{"formula": "Ba2.238Ca0.762SnO", "sg": "No. 221", "case": "disordered solid solution", "xc": "r2SCAN+rVV10", "remark": "HSE06's gap comes out narrower than the semilocal one, so one of them is wrong", "ΔE_mix [meV atom⁻¹]": 46.8, "enthalpic interaction parameter [eV per shared site]": 0.412, "crystallographic density Dx [g/cm^3]": 5.28, "unit-cell volume increase over the Vegard value [%]": 1.4}
{"formula": "(Sb0.625Bi0.375)2Se3", "sg": "No. 62", "case": "disordered solid solution", "xc": "r2SCAN+rVV10", "ΔE_mix [meV atom⁻¹]": -0.2, "enthalpic interaction parameter [eV per shared site]": -0.002, "crystallographic density Dx [g/cm^3]": 6.45, "unit-cell volume increase over the Vegard value [%]": 0.3}
{"formula": "YBiIr2O7", "sg": "Fd-3m", "case": "random alloy", "xc": "r²SCAN", "ΔE_mix [meV atom⁻¹]": -7.5, "enthalpic interaction parameter [eV per shared site]": -0.165, "net spin magnetic moment per atom [Bohr magnetons per atom]": 0.02, "crystallographic density Dx [g/cm^3]": 9.84, "unit-cell volume increase over the Vegard value [%]": -0.4}
{"formula": "Fe0.5Al0.5F3", "sg": "No. 167", "case": "disordered solid solution", "xc": "r2SCAN+U", "ΔE_mix [meV atom⁻¹]": 14.4, "enthalpic interaction parameter [eV per shared site]": 0.230, "net spin magnetic moment per atom [Bohr magnetons per atom]": 0.00, "crystallographic density Dx [g/cm^3]": 3.51, "unit-cell volume increase over the Vegard value [%]": -0.8}
{"formula": "La0.125Bi0.875VO4", "sg": "No. 141", "case": "disordered solid solution", "xc": "r²SCAN", "ΔE_mix [meV atom⁻¹]": 1.4, "enthalpic interaction parameter [eV per shared site]": 0.076, "crystallographic density Dx [g/cm^3]": 6.04, "unit-cell volume increase over the Vegard value [%]": 0.0}
{"formula": "Mo1.25V3.75Si3", "sg": "I4/mcm", "case": "random alloy", "xc": "r²SCAN", "ΔE_mix [meV atom⁻¹]": -14.7, "enthalpic interaction parameter [eV per shared site]": -0.126, "crystallographic density Dx [g/cm^3]": 6.22, "unit-cell volume increase over the Vegard value [%]": 0.2}
{"formula": "CaSn0.625Zr0.375O3", "sg": "No. 62", "case": "disordered solid solution", "xc": "r²SCAN", "ΔE_mix [meV atom⁻¹]": -3.2, "enthalpic interaction parameter [eV per shared site]": -0.069, "crystallographic density Dx [g/cm^3]": 5.19, "unit-cell volume increase over the Vegard value [%]": 0.1}
{"formula": "Cu3AsS1.5Se2.5", "sg": "I-42m", "case": "random alloy", "xc": "r²SCAN", "ΔE_mix [meV atom⁻¹]": 6.1, "enthalpic interaction parameter [eV per shared site]": 0.052, "crystallographic density Dx [g/cm^3]": 5.27, "unit-cell volume increase over the Vegard value [%]": 0.0}